| Compound | Space group | Method | Mean Ni–neighbor distance (10 nearest neighbors) [Å] |
|---|---|---|---|
| ordered NiGe0.125Si0.875 | Pm, monoclinic | DFT (PBE) | 2.505 |